Simulation summary

compound	symmetry	case	method	shortest S-Ir distance [Å]	distance of S from the nearest ideal Ir site [Å]
iridium (Ir)	Fm-3m	S_i defect, most stable site, S next to 6 Ir	DFT-r2SCAN	2.17	1.93